{"compound": "the gas-phase reaction Rh(Me-amd)(CO)2 → Rh(Me-amd)(CO) + CO", "system": "Me-amd: N,N'-dimethylacetamidinate", "method": "r2SCAN+rVV10//PBE0-D3(BJ)", "remark": "not checked against measurements", "enthalpy of reaction at 298 K [kJ mol⁻¹]": 244.0}
{"compound": "gas-phase reaction HfCpEt3 → HfCpHEt2 + C2H4", "method": "r2SCAN-D4//PBE0-D3(BJ)", "remark": "not checked against measurements", "enthalpy of reaction at 298 K [kJ mol⁻¹]": 117.6}
{"compound": "gas-phase ligand exchange Ir(acac)(CO)2 + AlH(CH3)2 → IrH(CO)2 + Al(acac)(CH3)2", "system": "acac: acetylacetonate", "method": "r2SCAN-D4//ωB97X-D3(BJ)", "remark": "not checked against measurements", "ΔH_rxn at 298 K [kJ mol⁻¹]": -71.1}
{"compound": "gas-phase reaction Ni(CH2CHCH2)Cp → NiHCp + CH2CCH2", "method": "rev-vdW-DF2//PBE0-D3(BJ)", "remark": "not checked against measurements", "enthalpy of reaction at 298 K [kJ mol⁻¹]": 309.1}
{"compound": "gas-phase reaction SnMe3(NEt2) → SnHMe3 + EtN=CHMe", "method": "CCSD(T)//PBE0-D3(BJ)", "remark": "not checked against measurements", "enthalpy of reaction at 298 K [kJ mol⁻¹]": 74.2}
{"compound": "gas-phase reaction TaH5 + NH3 → TaH4(NH2) + H2", "method": "ωB97M-V//PBE0-D3(BJ)", "remark": "not checked against measurements", "enthalpy of reaction at 298 K [kJ mol⁻¹]": -138.6, "reaction free energy at 298 K and 1 bar [kJ mol⁻¹]": -131, "reaction free energy at 500 K and 1 bar [kJ mol⁻¹]": -127, "reaction free energy at 700 K and 1 bar [kJ mol⁻¹]": -124}
{"compound": "insertion reaction TaF₅ + SiH₂ → Ta(SiH₂F)F₄ in the gas phase", "method": "r2SCAN-D4//ωB97X-D3(BJ)", "remark": "the same calculation in ωB97M-V missed its lab check on transition metals' reaction enthalpies", "ΔH_rxn at 298 K [kJ mol⁻¹]": -186.1}
{"compound": "gas-phase reaction Co(MeCp)2 + NH3 → Co(MeCp)(NH2) + MeCpH", "method": "ωB97M(2)//PBE0-D3(BJ)", "remark": "not checked against measurements; far from the other functionals; a ground state's spin is unsure", "enthalpy of reaction at 298 K [kJ mol⁻¹]": 261.2}
{"compound": "the gas-phase reaction Al(N(CH3)2)2(dmap) → Al(N(CH3)2)(dmap) + N(CH3)2", "system": "dmap: 1-dimethylamino-2-propoxide", "method": "ωB97M(2)//PBE0-D3(BJ)", "remark": "not checked against measurements", "enthalpy of reaction at 298 K [kJ mol⁻¹]": 400.3}
{"compound": "the gas-phase oxidative addition Ir(acac)(cod) + NH3 → IrH(acac)(NH2)(cod)", "system": "acac: acetylacetonate, cod: 1,5-cyclooctadiene", "method": "ωB97M-V//ωB97X-D3(BJ)", "remark": "this method missed its lab check on transition metals' reaction enthalpies; a species has a lower, rearranged form", "ΔH_rxn at 298 K [kJ mol⁻¹]": 52.6, "Δ_rG(100 °C, 1 bar) [kJ mol⁻¹]": 110.3, "Δ_rG(200 °C, 1 bar) [kJ mol⁻¹]": 125.7, "Δ_rG(300 °C, 1 bar) [kJ mol⁻¹]": 140.9, "Δ_rG(400 °C, 1 bar) [kJ mol⁻¹]": 155.9}
{"compound": "vapor-phase conversion of Zn(C₂H₅)₂ and AlI₃ into Zn(C₂H₅)I and Al(C₂H₅)I₂ by exchange of ligands", "method": "PW6B95-D3(BJ)//ωB97X-D3(BJ)", "remark": "not checked against measurements", "ΔH_rxn at 298 K [kJ mol⁻¹]": -52.7}
{"compound": "the gas-phase reaction In(OtBu)3 + NH3 → In(NH2)(OtBu)2 + tBuOH", "method": "ωB97M-V//PBE0-D3(BJ)", "remark": "not checked against measurements", "enthalpy of reaction at 298 K [kJ mol⁻¹]": 26.8, "reaction free energy at 298 K and 1 bar [kJ mol⁻¹]": 11, "reaction free energy at 500 K and 1 bar [kJ mol⁻¹]": -2, "reaction free energy at 700 K and 1 bar [kJ mol⁻¹]": -17}
{"compound": "gas-phase reaction S(OMe)2 → SH(OMe) + HCHO", "method": "PBE0-D3(BJ)", "remark": "not checked against measurements", "enthalpy of reaction at 298 K [kJ mol⁻¹]": 49.2, "reaction entropy ΔS_r (298 K, 1 bar) [J/(mol K)]": 163}
{"compound": "gas-phase reaction Al(CH3CH(CH2)CH3)2(CH2CHCH2) → Al(CH3CH(CH2)CH3)(CH2CHCH2)(CH3CHCH2) + CH3", "method": "CCSD(T)//PBE0-D3(BJ)", "remark": "not checked against measurements", "enthalpy of reaction at 298 K [kJ mol⁻¹]": 321.3}
{"compound": "the gas-phase reaction CH3OH → HCHO + H2", "method": "rev-vdW-DF2//PBE0-D3(BJ)", "remark": "not checked against measurements", "enthalpy of reaction at 298 K [kJ mol⁻¹]": 80.7}
{"compound": "the gas-phase reaction Si(CH3)3(OCH3) + Si(NH2)4 → Si(CH3)3(NH2) + Si(NH2)3(OCH3)", "system": "second reactant: a molecular model of an amino group; surface modeled: silicon nitride", "method": "CCSD(T)//ωB97X-D3(BJ)", "remark": "not checked against measurements", "ΔH_rxn at 298 K [kJ mol⁻¹]": 3.4}
{"compound": "gas-phase reaction Si5H12 + H2O → Si(SiH3)3(OH) + SiH4", "method": "ωB97M(2)//PBE0-D3(BJ)", "remark": "not checked against measurements", "enthalpy of reaction at 298 K [kJ mol⁻¹]": -47.9}
{"compound": "gas-phase reaction ZnH(NMe2) → ZnH2 + MeN=CH2", "method": "PBE0-D3(BJ)", "remark": "not checked against measurements", "enthalpy of reaction at 298 K [kJ mol⁻¹]": 115.6, "reaction entropy ΔS_r (298 K, 1 bar) [J/(mol K)]": 138}
{"compound": "the gas-phase reaction Hf(NEtMe)4 → HfH(NEtMe)3 + MeN=CHMe", "method": "ωB97M-V//PBE0-D3(BJ)", "remark": "not checked against measurements", "enthalpy of reaction at 298 K [kJ mol⁻¹]": 164.9, "reaction free energy at 298 K and 1 bar [kJ mol⁻¹]": 112, "reaction free energy at 500 K and 1 bar [kJ mol⁻¹]": 72, "reaction free energy at 700 K and 1 bar [kJ mol⁻¹]": 32}
{"compound": "gas-phase reaction HfI4 + cyclo[NHSiH2NHSiH2] → Hf(cyclo[NSiH2NHSiH2])I3 + HI", "system": "second reactant: a molecular model of a silazane ring of two Si; surface modeled: silicon nitride", "method": "r2SCAN-D4//ωB97X-D3(BJ)", "remark": "not checked against measurements; a structure keeps a stray imaginary mode", "ΔH_rxn at 298 K [kJ mol⁻¹]": 26.0}
{"compound": "the gas-phase reaction Ge(nPr)4 → GeH(nPr)3 + propene", "method": "PBE0-D3(BJ)", "remark": "not checked against measurements", "enthalpy of reaction at 298 K [kJ mol⁻¹]": 116.7, "reaction entropy ΔS_r (298 K, 1 bar) [J/(mol K)]": 189}
{"compound": "the gas-phase reaction Co(iPr-amd)2 + NH3 → Co(NH2)(iPr-amd) + HiPr-amd", "system": "iPr-amd: N,N'-diisopropylacetamidinato", "method": "ωB97M(2)//PBE0-D3(BJ)", "remark": "not checked against measurements", "enthalpy of reaction at 298 K [kJ mol⁻¹]": 101.0}
{"compound": "gas-phase abstraction Ir(EtCp)(cod) + OH → Ir(cyclo[C(CHCH3)CHCHCHCH])(cod) + H2O", "system": "cod: 1,5-cyclooctadiene", "method": "ωB97M-V//ωB97X-D3(BJ)", "remark": "this method missed its lab check on transition metals' reaction enthalpies", "ΔH_rxn at 298 K [kJ mol⁻¹]": -112.9, "Δ_rG(100 °C, 1 bar) [kJ mol⁻¹]": -119.3, "Δ_rG(200 °C, 1 bar) [kJ mol⁻¹]": -120.9, "Δ_rG(300 °C, 1 bar) [kJ mol⁻¹]": -122.6, "Δ_rG(400 °C, 1 bar) [kJ mol⁻¹]": -124.3}
{"compound": "gas-phase reaction Cu(dmap)2 → Cu(CH3N(CH3)CH2CHO)(dmap) + CH3", "system": "dmap: 1-dimethylamino-2-propoxide", "method": "rev-vdW-DF2//PBE0-D3(BJ)", "remark": "not checked against measurements; a species has a lower, rearranged form", "enthalpy of reaction at 298 K [kJ mol⁻¹]": 262.8}